Computed values

According to DFT-PBE, the (001) facet of orthorhombic Ni3Sn2 (8.2 Å thick film) has a mean distance to the nearest neighbour of 2.532 Å, a distance between the film's outermost nuclei of 6.643 Å and a shortest distance between two atoms of 2.424 Å.
At the DFT-PBE level, a 2D slab of AlGaSeS shows a mean distance to the nearest neighbour of 2.391 Å, a height between the outermost atoms of 4.775 Å, a lattice constant a of 3.708 Å, a lattice constant b of 6.429 Å, a mean distance from Al to its 4 nearest neighbours of 2.413 Å and a mean distance from Ga to its 4 nearest neighbours of 2.486 Å.
According to r2SCAN+D3(BJ), a sheet of MoSSe in P-3m1 (3 layers) has a mean distance to the nearest neighbour of 2.446 Å, a height between the outermost atoms of 15.84 Å and a mean spacing of the layers of 6.285 Å.
According to DFT-PBEsol, the (11-20) facet of rhombohedral CdSnAs2 in No. 166 (8.0 Å thick film) has a mean distance to the nearest neighbour of 2.709 Å, a distance between the film's outermost nuclei of 6.047 Å and a shortest distance between two atoms of 2.688 Å.
At the DFT-r2SCAN level, the (001) surface of rock-salt RbF in Fm-3m (8.6 Å film) shows a mean distance to the nearest neighbour of 2.787 Å, a distance between the film's outermost nuclei of 5.610 Å and a shortest distance between two atoms of 2.770 Å.
At the DFT-PBEsol level, the (110) surface of PtNiGeSi in P4mm (4.7 Å film) shows a mean distance to the nearest neighbour of 2.413 Å, a distance between the film's outermost nuclei of 2.572 Å and a shortest distance between two atoms of 2.372 Å.
According to PBE+D3(BJ), a 2D slab of rhombohedral GeCr2SiTe6 in No. 146 (number of layers: 1) has a mean distance to the nearest neighbour of 2.557 Å, a height between the outermost atoms of 3.459 Å and a lattice constant a of 6.769 Å.
According to DFT-PBE, the (11-20) surface of Co2Pd in P-3m1 (5.3 Å film) has a mean distance to the nearest neighbour of 2.415 Å, a distance between the film's outermost nuclei of 4.199 Å and a shortest distance between two atoms of 2.330 Å.
At the DFT-r2SCAN level, a sheet of Al4InGaSe6 shows a mean distance to the nearest neighbour of 2.452 Å, a height between the outermost atoms of 5.084 Å, a lattice constant a of 3.798 Å, a lattice constant b of 19.76 Å, a mean distance from In to its 4 nearest neighbours of 2.654 Å and a mean distance from Al to its 4 nearest neighbours of 2.476 Å.
According to DFT-PBE, the (100) surface of GaAlN2 in Pmn21 (7.9 Å film) has a mean distance to the nearest neighbour of 1.868 Å, a distance between the film's outermost nuclei of 6.441 Å and a shortest distance between two atoms of 1.796 Å.
According to DFT-PBE, the (10-10) surface of Zn2SSe in P63mc (10.3 Å film) has a mean distance to the nearest neighbour of 2.337 Å, a distance between the film's outermost nuclei of 9.284 Å and a shortest distance between two atoms of 2.185 Å.
At the PBE+D3(BJ) level, a sheet of SnPtSe4 in C2/m (1 layer) shows a mean distance to the nearest neighbour of 2.559 Å, a height between the outermost atoms of 3.038 Å, a lattice constant a of 3.770 Å and a lattice constant b of 6.514 Å.
At the DFT-r2SCAN level, the (001) facet of perovskite MgGeO3 (5.0 Å thick film) shows a mean distance to the nearest neighbour of 1.860 Å, a distance between the film's outermost nuclei of 4.152 Å and a shortest distance between two atoms of 1.754 Å.
At the PBE+D3(BJ) level, a 2D slab of hexagonal InGaSe2 in No. 186 (number of layers: 1) shows a mean distance to the nearest neighbour of 2.572 Å, a height between the outermost atoms of 5.129 Å and a lattice constant a of 3.889 Å.
According to DFT (LDA), the (010) facet of orthorhombic FeNiB2 in No. 38 (8.4 Å thick film) has a mean distance to the nearest neighbour of 1.910 Å, a distance between the film's outermost nuclei of 6.987 Å and a shortest distance between two atoms of 1.750 Å.
According to DFT-PBEsol, a sheet of Sn2Ge2SeS7 has a mean distance to the nearest neighbour of 2.458 Å, a height between the outermost atoms of 3.015 Å, a lattice constant a of 7.079 Å, a lattice constant b of 12.29 Å, a mean distance from Se to its 3 nearest neighbours of 2.589 Å and a mean distance from S to its 3 nearest neighbours of 2.495 Å.
At the DFT-r2SCAN level, the (100) facet of tetragonal ThOS in No. 129 (9.8 Å thick film) shows a mean distance to the nearest neighbour of 2.511 Å, a distance between the film's outermost nuclei of 8.509 Å and a shortest distance between two atoms of 2.218 Å.
At the DFT-PBEsol level, the (001) facet of monoclinic FeMoSi2 in No. 4 (9.4 Å thick film) shows a mean distance to the nearest neighbour of 2.351 Å, a distance between the film's outermost nuclei of 8.006 Å and a shortest distance between two atoms of 2.280 Å.
At the PBE+D3(BJ) level, a 2D slab of monoclinic WAsBr in No. 6 (number of layers: 1) shows a mean distance to the nearest neighbour of 2.605 Å, a height between the outermost atoms of 3.999 Å, a lattice constant a of 3.114 Å and a lattice constant b of 6.023 Å.
According to DFT-PBE, the (110) facet of cubic TiWMoNi in No. 216 (6.6 Å thick film) has a mean distance to the nearest neighbour of 2.596 Å, a distance between the film's outermost nuclei of 4.452 Å and a shortest distance between two atoms of 2.555 Å.
According to DFT-PBE, the (001) surface of RhO2 in P42/mnm (4.7 Å film) has a mean distance to the nearest neighbour of 1.898 Å, a distance between the film's outermost nuclei of 3.158 Å and a shortest distance between two atoms of 1.875 Å.
According to PBE+D3(BJ), a sheet of Mo3S4Se2 in Cm (2 layers) has a mean distance to the nearest neighbour of 2.428 Å, a height between the outermost atoms of 9.440 Å and a mean spacing of the layers of 6.137 Å.
At the DFT-PBE level, the (010) surface of Y2ScInN4 in Cm (6.8 Å film) shows a mean distance to the nearest neighbour of 2.152 Å, a distance between the film's outermost nuclei of 5.280 Å and a shortest distance between two atoms of 2.058 Å.
At the DFT-PBEsol level, the (100) surface of monoclinic Y2O3 in C2/m (11.3 Å film) shows a mean distance to the nearest neighbour of 2.211 Å, a distance between the film's outermost nuclei of 10.28 Å and a shortest distance between two atoms of 2.158 Å.
At the DFT-PBEsol level, the (11-20) surface of NaSnN in P63mc (6.6 Å film) shows a mean distance to the nearest neighbour of 2.151 Å, a distance between the film's outermost nuclei of 6.239 Å and a shortest distance between two atoms of 2.010 Å.
At the DFT-PBE level, the (010) facet of monoclinic Pd7Ga3 in No. 12 (8.2 Å thick film) shows a mean distance to the nearest neighbour of 2.542 Å, a distance between the film's outermost nuclei of 6.178 Å and a shortest distance between two atoms of 2.506 Å.
At the DFT-PBEsol level, the (010) facet of orthorhombic Ti2CSi in No. 26 (4.7 Å thick film) shows a mean distance to the nearest neighbour of 2.176 Å, a distance between the film's outermost nuclei of 3.864 Å and a shortest distance between two atoms of 2.116 Å.
According to DFT-PBEsol, the (100) facet of tetragonal YVAl6 in No. 107 (10.0 Å thick film) has a mean distance to the nearest neighbour of 2.706 Å, a distance between the film's outermost nuclei of 8.543 Å and a shortest distance between two atoms of 2.530 Å.
According to rev-vdW-DF2, a 2D slab of graphite (C) in No. 194 (3 monolayers) has a mean distance to the nearest neighbour of 1.425 Å, a height between the outermost atoms of 6.703 Å and a mean spacing of the layers of 3.351 Å.
At the rev-vdW-DF2 level, a sheet of rucklidgeite (PbBi2Te4) in R-3m (1 layer) shows a mean distance to the nearest neighbour of 3.141 Å, a height between the outermost atoms of 11.41 Å and a lattice constant a of 4.440 Å.
At the DFT-PBEsol level, the (110) surface of chalcopyrite CuInSe2 in I-42d (6.1 Å film) shows a mean distance to the nearest neighbour of 2.402 Å, a distance between the film's outermost nuclei of 4.489 Å and a shortest distance between two atoms of 2.324 Å.
At the DFT (LDA) level, the (11-20) facet of rhombohedral InGaZnO4 in No. 160 (8.2 Å thick film) shows a mean distance to the nearest neighbour of 1.921 Å, a distance between the film's outermost nuclei of 6.748 Å and a shortest distance between two atoms of 1.829 Å.